Calculated properties

compound & system & method & remark & result \\
\hline
Ir(CH2CCH2)(CO)3 adsorbed on Ir(211) & - & rev-vdW-DF2 & this method missed its lab check; some starts fell apart, so it may be short-lived & formation energy (reference phases: Ir(s), CH$_{4}$(g), H$_{2}$O(g), H$_{2}$(g)) 5.37 eV \\
SiO2 on the polar faces of GaN & Ga atom (bonded to 1 H at 1.54 Å and 3 O at 1.87 to 1.92 Å; bonded to the added H; 2.2 Å into the amorphous SiO2 from the interface at the N face (000-1) of GaN) at interstitial H (charge -1; 3.7 Å into the amorphous SiO2 from the interface at the N face (000-1) of GaN) in a stack & PBEsol ΔSCF on HSE06 geometries & atoms' shifts narrowly missed their lab check; one small model of the interface; not converged with the cell's size & Ga 2p BE shift vs. the same atom without the defect -1.06 eV; initial-state contribution to the Ga 2p core-level shift relative to the same atom without the defect -1.19 eV \\
amorphous Si$_{2}$N$_{2}$O network & reaction Si-O + H2O → Si-OH + H-O of one molecule with one Si-O bond, scission of a representative 1.64 Å bond, with 1 O and 3 N around the attacked silicon and 2 Si subtending 128° at the leaving oxygen & rev-vdW-DF2 on r2SCAN+rVV10 geometries & the same calculation in r2SCAN+rVV10 missed its lab check on reaction energies; a learned potential made the glass; other bonds change too; the attacked bond doesn't fully break & overall reaction energy from the free gas molecule and guest-free glass to the product (negative if downhill) 1.27 eV \\
dehydrated amorphous SiO$_{2}$ with strained, exposed Si sites and 1.4 free OH/nm² & O atom (bonded to H and C, and to Si of the surface) of intact adsorbed BuOH, adsorption density 0.69 nm⁻² & HSE06 ΔSCF on r2SCAN+rVV10 geometries & its lab check passed, but had no case like this; one small patch, and a learned potential made the glass; the surface is metastable, as it has a lower form & E$_{B}$(O 1s) (adsorbate-free surface E$_{vac}$ = 0, calibrated to one experimental line) 541.05 eV; XPS chemical shift of O 1s from the substrate component 2.89 eV \\
the gas-phase dissociation ZnBr2⁺ → ZnBr + Br⁺ & - & ωB97M-V//ωB97X-D3(BJ) & not checked against measurements & dissociation energy at 0 K 4.73 eV \\
polar o-ZrO$_{2}$ with 6.25% of the cations replaced by Ti & uniform cation-plane-crossing switching path through Pbcm (oxygen crosses), (111) film, ε$_{biax}$ = -3%, one quasirandom Zr$_{30}$Ti$_{2}$O$_{64}$ cell & r2SCAN & the same calculation in r2SCAN+rVV10 missed its lab check; real films switch at far lower fields & homogeneous-switching coercive field from the path's steepest slope, forward 12.2 MV/cm; backward-switching intrinsic E$_{c}$, from the steepest gradient of the energy–polarization path 11.5 MV/cm \\
homogeneous gas-phase protolytic reaction between WOF$_{4}$ and HCOOH producing WO(HCOO)F$_{3}$ and HF & - & collision-limit rate theory on ωB97M-V//ωB97X-D3(BJ) & this method missed its lab check on rates; no saddle was found, and the real rate may be far lower & log₁₀ of the upper-bound fraction of reactive collisions at 100 °C (infinite-pressure limit) -3.2; log₁₀ of the upper-bound fraction of reactive collisions at 200 °C (infinite-pressure limit) -2.7; log₁₀ of the upper-bound fraction of reactive collisions at 300 °C (infinite-pressure limit) -2.4; log₁₀ of the upper-bound fraction of reactive collisions at 400 °C (infinite-pressure limit) -2.1 \\
solid Fe(tBu-amd)2 & molecular crystal, space group Aea2, 2 formula units per primitive cell & rev-vdW-DF2 & - & ⟨Fe–N⟩ 2.014 Å; shortest intermolecular d(H···H) 2.14 Å; closest approach of carbon and hydrogen atoms in different molecules 2.84 Å; shortest intermolecular d(C···C) 3.61 Å \\
gaseous MgH2 & name: magnesium dihydride & ωB97X-D3(BJ) & - & vibrational wavenumber in the harmonic approximation (mode 1 out of 4, lowest first) 463 1/cm; vibrational wavenumber in the harmonic approximation (mode 2 out of 4, lowest first) 463 1/cm; vibrational wavenumber in the harmonic approximation (mode 3 out of 4, lowest first) 1628 1/cm; vibrational wavenumber in the harmonic approximation (mode 4 out of 4, lowest first) 1652 1/cm \\
hydroxylated bixbyite In$_{2}$O$_{3}$(111) (3.4 bridging OH nm⁻²) & reaction O-H* + ZnMe2 → O-ZnMe* + CH4 (first ligand exchange), cell cross-section 1.78 nm² parallel to the surface & transition-state theory on rev-vdW-DF2//r2SCAN+rVV10 & r2SCAN+rVV10 missed its lab check on barriers & common logarithm of the rate constant in s⁻¹ for going from an intermediate over the barrier at 300 °C 7.3; common logarithm of the rate constant in s⁻¹ for going from an intermediate over the barrier at 400 °C 8.2 \\
Cr_Mo-V_Te defect pair in a free-standing 2H-MoTe$_{2}$ monolayer & - & rev-vdW-DF2 & such values missed their lab check & donor level (1+/0) above E$_{v}$ 0.09 eV; donor level (1+/0) below E$_{c}$ 1.01 eV; vacuum-referenced (+1/0) charge transition level -4.99 eV; acceptor level (0/1−) above E$_{v}$ 0.84 eV; acceptor level (0/1−) below E$_{c}$ 0.27 eV; vacuum-referenced (0/-1) charge transition level -4.24 eV \\
splitting of chemisorbed CH$_{3}$NCH into adsorbed CH$_{2}$NCH and a hydrogen adatom on Si-terminated TaSi$_{2}$(10$\bar{1}$2) & - & harmonic transition-state theory on optB88-vdW//rev-vdW-DF2 & the same calculation in rev-vdW-DF2 missed its lab check on barriers; the surface itself rearranges & log10(k$_{rev}$/s⁻¹) at 300 °C, per site at unit coverages 1.6 \\